DFT results

Task: estimate the PBEsol ΔSCF on r2SCAN+rVV10 geometries result for a C atom (bonded to N and 2 C; C-N 1.36 Å, C-C 1.39 to 1.41 Å) of intact adsorbed benzotriazole on pristine copper (111) substrate (surface concentration Γ = 1.14 nm⁻²) (remark: not checked against measurements).
Answer: core-level C 1s binding-energy shift (relative to C bonded to N and 2 C in gaseous benzotriazole, 1.36, 1.39 and 1.41 Å from its heavy neighbours, after adding the adsorbate-free surface's work function) -0.68 eV

Q: What does DFT-r2SCAN give for Si-site Ir in low quartz (silica) (total magnetization (μB): 1 for q = -2, 2 for q = -3, metastable minimum for q = -2) (remark: the spin is unsure; an unsure charge correction; this method missed its lab check)?
A: The ε(2-/3-) − E$_v$ is 5.82 eV and the E$_c$ − ε(2-/3-) is 0.78 eV.